Simulation summary

Q: What does r2SCAN give for a silicon-for-zirconium substitution neighboring a lanthanum-for-zirconium substitution in monoclinic zirconia (charge -1) (remark: such values missed their lab check, which had only other elements)?
A: The Zr 3d initial-state CLS (binding-energy scale, perfect-crystal reference) of one atom at a distance of 3.8 Å from the defect centre is -0.55 eV, the Zr 3d initial-state CLS (binding-energy scale, perfect-crystal reference) of one atom at a distance of 4.5 Å from the defect centre is -0.23 eV and the Zr 3d initial-state CLS (binding-energy scale, perfect-crystal reference) of one atom at a distance of 4.8 Å from the defect centre is -0.54 eV.

Q: What does r2SCAN give for an yttrium-for-hafnium substitution neighboring a titanium-for-hafnium substitution in ordered Hf0.5Zr0.5O2 (Pc, no. 7) (polar orthorhombic phase, Hf and Zr in alternate (001) planes, charge -1) (remark: such values missed their lab check, which had only other elements)?
A: The Zr 3d initial-state CLS (binding-energy scale, perfect-crystal reference) of one atom at a distance of 3.4 Å from the defect centre is -0.37 eV.